DFT results

Crystal & Symmetry & Functional & Mean clamped-ion dielectric constant & Static refractive index n(0) averaged over directions & measured \\
\hline
Ge$_{2}$N$_{2}$O & Cmc2$_{1}$ & r2SCAN+D3(BJ) & 3.834 & 1.958 & Ge2N2O (phase not stated): refractive index 1.8 (film, GeO2 layer nitrided by long ammonia anneal) \\